DFT results

Formula & System & Theory & Remark & Result \\
\hline
HfO$_{2}$($\bar{1}$11) (monoclinic, hydroxylated, 2.3 terminal OH nm⁻² + 2.3 bridging OH nm⁻²) & O atom (bonded to H and C, and to Hf of the surface; donating an H bond to O) of intact adsorbed CF3COOH, θ = 0.76 nm⁻² & r2SCAN on r2SCAN+rVV10 geometries & at best metastable, as a reacted form is lower; a bond of the surface opens & Bader charge of O (ground state) -1.22 e; Bader charge of O (with the core hole, counting its charge) -0.75 e; adsorbate's gain of Bader electrons with the core hole (which overstates the charge transfer) 0.30 \\
bare NiAl(110) & O atom (bonded to C and Si, and to Al of the surface; O-C 1.45 Å, O-Si 1.74 Å, O-surface Al 2.07 Å) of intact adsorbed Si(OEt)4, coverage 1.08 per nm² & r2SCAN on r2SCAN+rVV10 geometries & partly dissociated, with a bond stretched by over 18% & Bader charge of O (ground state) -1.46 e; Bader charge of O (with the core hole, counting its charge) -0.87 e; adsorbate's gain of Bader electrons with the core hole (which overstates the charge transfer) 0.52 \\
TiN(001)/a-Ta$_{2}$O$_{5}$/TiN(001) stack with 5.2 extra O atoms per nm² & O atom (bonded to 3 Ta at 1.98 to 2.18 Å; 4.8 Å into the amorphous Ta2O5 from the electrode's outer plane) in a stack & r2SCAN & one small model of the interface & Bader charge of O (ground state) -1.25 e; gain of electrons on the atom with a core hole (in the bands within about 1 eV of the Fermi level) 0.00 \\
amorphous SiO$_{2}$ with a surface OH density of 4.1 nm⁻² & surface O atom (bonded to H and Si, and to Ta of the adsorbate; donating an H bond to O; 0.1 Å below the adsorbate-free surface's top heavy atom) beside intact adsorbed TaCl5, θ = 0.69 nm⁻² & r2SCAN on r2SCAN+rVV10 geometries & one small patch, and a learned potential made the glass; the surface is metastable, as it has a lower form & Bader charge of O (ground state) -1.51 e; Bader charge of O (with the core hole, counting its charge) -0.90 e \\